Calculated properties

According to hybrid DFT (HSE06), the Cl(i) defect in cuprite cuprous oxide has a closest chlorine–copper distance, charge state 0 of 2.25 Å and a closest chlorine–copper distance, charge state -1 of 2.38 Å.